{"compound": "reaction NbBr5(g) + SiH4(g) → Nb(SiH3)Br4(g) + HBr(g)", "method": "ωB97M-V//ωB97X-D3(BJ)", "Eckart tunneling correction factor for the highest transition state at 100 °C": 1, "Eckart tunneling correction factor for the highest transition state at 200 °C": 1, "Eckart tunneling correction factor for the highest transition state at 300 °C": 1, "Eckart tunneling correction factor for the highest transition state at 400 °C": 1}